DFT results

[DFT-r2SCAN] Zr4C2SbSe (P-6m2): calculated energy gap including spin-orbit interaction = 0.00 eV
[DFT-r2SCAN] Ta3WCr8 (P3m1): calculated energy gap including spin-orbit interaction = 0.00 eV
[DFT-r2SCAN] K3LiAuO4 (C2/c): calculated energy gap including spin-orbit interaction = 0.00 eV
[DFT-r2SCAN] CaPtAuGe2 (P4/nmm): calculated energy gap including spin-orbit interaction = 0.00 eV
[DFT-r2SCAN] TaNb12Ir3 (Pmmm): calculated energy gap including spin-orbit interaction = 0.00 eV
[DFT-r2SCAN] Sc3Au2In (P-3m1): calculated energy gap including spin-orbit interaction = 0.00 eV
[DFT-r2SCAN] Ba2Ir3Sn5 (Ibam): calculated energy gap including spin-orbit interaction = 0.00 eV
[DFT-HSE06] BiIn3Te2 (I4/mmm): calculated energy gap including spin-orbit interaction = 0.00 eV
[DFT-r2SCAN] CaCu3Sn2 (C2/m): calculated energy gap including spin-orbit interaction = 0.00 eV
[DFT-r2SCAN] Ca2Pd3Sb4 (I4/mmm): calculated energy gap including spin-orbit interaction = 0.00 eV
[DFT-r2SCAN] ScTaCoRu (P4mm): calculated energy gap including spin-orbit interaction = 0.00 eV
[DFT-r2SCAN] Ni14IrGe (Amm2): calculated energy gap including spin-orbit interaction = 0.00 eV
[DFT-r2SCAN] HfVGe (P4/nmm): calculated energy gap including spin-orbit interaction = 0.00 eV
[DFT-HSE06] CuTiSn2S5 (Cmc21): calculated energy gap including spin-orbit interaction = 0.00 eV
[DFT-HSE06] Y8SnGe5 (I-4): calculated energy gap including spin-orbit interaction = 0.00 eV
[DFT-r2SCAN] MgRuPt6 (C2/m): calculated energy gap including spin-orbit interaction = 0.00 eV
[DFT-HSE06] Cu6VWSe8 (F-43m): calculated energy gap including spin-orbit interaction = 1.23 eV
[DFT-r2SCAN] Pd4Pt (I4/m): calculated energy gap including spin-orbit interaction = 0.00 eV
[r2SCAN+rVV10] La4IrTeSe2 (P2/m): calculated energy gap including spin-orbit interaction = 0.00 eV
[DFT-r2SCAN] Ba2Au5Ga (I4mm): calculated energy gap including spin-orbit interaction = 0.00 eV
[DFT-r2SCAN] LaPt3Au9 (C2/m): calculated energy gap including spin-orbit interaction = 0.00 eV
[DFT-r2SCAN] BaIr8P4 (I4/m): calculated energy gap including spin-orbit interaction = 0.00 eV
[DFT-r2SCAN] SrAu4Si2 (Cmmm): calculated energy gap including spin-orbit interaction = 0.00 eV
[DFT-HSE06] Pd6Au3Sb (P21/m): calculated energy gap including spin-orbit interaction = 0.00 eV